Calculated properties

- hexagonal Ta₅N₆ [No. 193], Caᵢ center: r²SCAN Bader charge on Ca 1.34 e, Ca magnetic moment 0 μ_B, Ω_rel 10.9 Å³, d_min(Ca-N) 2.25 angstrom
- cubic Au [No. 225], vacancy-mediated migration of Ca, on the Au sublattice, in a pair with one Au vacancy: r²SCAN q_Bader(Ca) at the transition state 1.40 e, transition-state calcium magnetic moment 0 μ_B, relaxation volume ΔV_rel at the transition state 3.4 Å³, nearest calcium-gold distance at the transition state 2.92 angstrom
- m-HfO₂, Ca_Hf–Liᵢ, charge -1, atom: Ca with 7 O at 2.22 to 2.41 Å and 1 Li at 2.33 Å, part of the defect: r²SCAN Ca Bader charge q (ground state) 1.52 e
- cubic WN [No. 221], Caᵢ center: r²SCAN Bader charge on Ca 1.24 e, Ca magnetic moment 0 μ_B, Ω_rel 10.8 Å³, d_min(Ca-N) 2.17 angstrom
- one Ca atom on suspended single-layer 1H-WSe₂ with one O substituting for Se on the upper side, binding site reached from above the sheet: r2SCAN+rVV10 Bader charge on the Ca atom 1.24 e, shortest Ca–O interatomic distance 2.15 angstrom, shortest Ca–Se interatomic distance 3.04 angstrom, shortest Ca–W interatomic distance 3.34 angstrom